Simulation summary

Bi2Ti6N, slab cut parallel to the (0001) plane, ≈14-Å-thick layer with the outermost Bi substituted by Sc, indices in the ordered crystal's lattice basis / PBEsol+DMFT / maximum PM-phase persistent d-shell moment: 0.477 μB / maximum equal-time d-shell moment: 1.711 μB / quasiparticle mass enhancement: 1.366
tetragonal ZnCdGeSe4 (I-4), substitutional Al impurity at the Zn site, site fraction 1/5 / hybrid DFT (HSE06) / calculated largest gap near EF: 1.634 eV / calculated electronic gap between occupied and empty levels: 0.000 eV